Computed values

formula & space group & experiment & functional & result \\
\hline
TiCoNiSi6 & Imm2 & - & SevenNet-l3i5 (machine-learned potential) & shear modulus (Hill average) 45.27 GPa; Young's modulus (Hill average) 122.3 GPa; Poisson's ratio (Hill average) 0.350; longitudinal speed of sound in a polycrystal 6.689 km/s; transverse speed of sound in a polycrystal 3.211 km/s; elastic Debye temperature 445.6 K \\
rhombohedral In$_{2}$Cd$_{3}$O$_{6}$ & R3m & - & SevenNet-0 (machine-learned potential) & shear modulus (Hill average) 24.03 GPa; Young's modulus (Hill average) 67.21 GPa; elastic constant C11 148.1 GPa; elastic constant C12 107.2 GPa; elastic constant C13 80.60 GPa; elastic constant C33 158.9 GPa \\
HfTi3C4 & P-43m & - & PET-OMAD-S (machine-learned potential) & shear modulus (Hill average) 47.31 GPa; Young's modulus (Hill average) 129.2 GPa; elastic constant C11 203.2 GPa; elastic constant C12 139.5 GPa; elastic constant C44 61.69 GPa; Poisson's ratio (Hill average) 0.366 \\
cubic perovskite ZrPbO$_{3}$ & - & C11 180 GPa (cubic perovskite, single crystal, paraelectric phase, just above Tc, slightly clamped, Brillouin light scattering), C44 71.3 GPa (cubic perovskite, single crystal, paraelectric phase, about 151 K above the antiferroelectric transition, Brillouin light scattering) & revTPSS & shear modulus (Hill average) 82.40 GPa; Young's modulus (Hill average) 212.3 GPa; elastic constant C11 327.1 GPa; elastic constant C12 86.74 GPa; elastic constant C44 63.74 GPa \\